Crystal & Space group & Case & Method & Remark & Surface formation energy [J m-2] \\
\hline
Zr3O3N2 & C2 & (010) surface & DFT (r2SCAN) & - & 1.25 \\
(21$\bar{3}$1)-oriented Gd$_{6}$WO$_{12}$ surface & R$\bar{3}$ & - & DFT (r2SCAN) & - & 0.95 \\
ScHf7N10 & P1 & (1-10) surface & DFT (r2SCAN) & - & 1.51 \\
(105)-oriented LaDyO$_{2}$Cl$_{2}$ surface & P4/nmm & - & r2SCAN+rVV10 & - & 0.81 \\
(0001)-oriented LuZr$_{2}$TaPbC$_{3}$ surface & P6$_{3}$mc & - & DFT (r2SCAN) & - & 1.31 \\
(11$\bar{2}$0)-oriented (NH$_{4}$)$_{3}$KSn$_{4}$F$_{12}$ surface & R3 & - & DFT (r2SCAN) & - & 0.11 \\
(001)-oriented LaCuAl$_{3}$ surface & C2/m & - & DFT (r2SCAN) & - & 0.51 \\
(201)-oriented MgBePtO$_{4}$ surface & Pnma & - & DFT (r2SCAN) & may be polar & 1.75 \\
(010)-oriented lanthanum tungsten nitride surface & Pca2$_{1}$ & - & DFT (r2SCAN) & - & 1.25 \\
(112)-oriented Li$_{2}$MgZnP$_{2}$ surface & I$\bar{4}$2d & - & DFT (r2SCAN) & may be polar & 0.73 \\
RaCaTi2O6 & Pm-3m & (110) surface & r2SCAN+rVV10 & - & 1.38 \\
(111)-oriented Ca$_{2}$CO$_{4}$ surface & Pnma & - & DFT (r2SCAN) & - & 0.66 \\
(10$\bar{1}$4)-oriented Ca$_{2}$MgTe$_{3}$ surface & P6$_{3}$/mmc & - & r2SCAN+rVV10 & - & 0.66 \\
(10$\bar{1}$)-oriented Hf$_{12}$O$_{23}$ surface & C2 & - & DFT (r2SCAN) & - & 1.55 \\
(10$\bar{1}$0)-oriented NaTaTe$_{2}$ surface & P6$_{3}$/mmc & same facet, different termination & r2SCAN+rVV10 & - & 0.70 \\
(11$\bar{2}$2)-oriented NaSrAs surface & P$\bar{6}$2m & - & DFT (r2SCAN) & perhaps lowered by a distortion & 0.73 \\
Pt2Zr5N4 & P-3m1 & (01-14) surface & DFT (r2SCAN) & - & 1.40 \\
Cd6SnSe4S4 & P-42m & (110) surface & r2SCAN+rVV10 & - & 0.58 \\
(012)-oriented lithium antimonate surface & Pnna & - & r2SCAN+rVV10 & - & 1.48 \\
(0001)-oriented Ta$_{3}$In$_{2}$C$_{2}$ surface & P$\bar{3}$m1 & - & DFT (r2SCAN) & - & 1.10 \\
BaRhPdInPb & P4/nmm & (102) surface & DFT (r2SCAN) & - & 0.83 \\
Ca3Fe2Te2O12 & I41/acd & (101) surface & DFT (r2SCAN) & - & 1.05 \\
PdF2 & Pa-3 & (201) surface & DFT (r2SCAN) & may be polar & 0.97 \\
(10$\bar{2}$)-oriented Sc$_{4}$Mg$_{3}$Si$_{2}$ surface & P2/m & - & DFT (r2SCAN) & - & 1.12 \\